Calculated properties

We ran rev-vdW-DF2 on Sn substituting for one Ti atom at a depth of 2.2 Å in Ti(0001) (remark: magnetic, but relaxed without spin) and found that its z(Sn) − z(top atoms of clean surface) is -2.26 angstrom, its off-centre displacement of the tin atom is 0.10 angstrom, its nearest Sn–Ti separation is 2.84 angstrom, its net Bader charge of Sn is -1.53 e and its maximum displacement of the host atoms is 0.13 angstrom.